[r2SCAN-D4/SMD//B3LYP-D4] breaking of the Si-C bond by H2O attack on Si(OH)3-CH3 (a molecular model of low-k organosilicate) in aqueous media, 1 further explicit water, in pure water, an alternative to the lowest path found, dissociative path (remark: this method missed its lab check; rough, as a constrained structure stands in for a saddle): activation free energy at 25 °C (largest rise from the reactants or any earlier minimum) = 196.6 kJ mol⁻¹